Computed values

hexagonal copper silicide (Cu$_{3}$Si) (#194), (0001) face, film thickness 4.1 Å by PBEsol+D3(BJ)-ATM (remark: doubtful) -> density of states within about 0.2 eV of the Fermi level 0.454 states/eV per atom
orthorhombic IrIn$_{3}$ intermetallic (#62), (110) face, film thickness 13.9 Å by DFT (PBEsol) -> density of states within about 0.2 eV of the Fermi level 0.400 states/eV per atom